At the HSE06 on r2SCAN geometries level, hexagonal SiC (4H, P6₃mc) with 3.0×10²¹ Cd atoms/cm³ occupying 6.25% of the C positions (periodic supercell, dopant charge state q = 0, h site next to 4 Si, undoped r2SCAN cell parameters, site point group 3m, SOC not included) (remark: not checked against measurements; the structure may be peculiar to so small a cell; another form is close in energy, and other methods may prefer it) shows a calculated mean energy of the Cd p level in the gap (above the valence band edge) of 3.25 eV, a calculated bottom of the Cd p level in the gap (above the valence band edge) of 3.01 eV, a calculated top of the Cd p level in the gap (above the valence band edge) of 3.40 eV, a filling of the Cd p level in the gap of 0.0 % and a share on Cd of the Cd p level in the gap of 32 %.